First-principles data

According to rev-vdW-DF2, PdSeS [P2₁/c] has a magnetic moment of 0.00 μB per atom.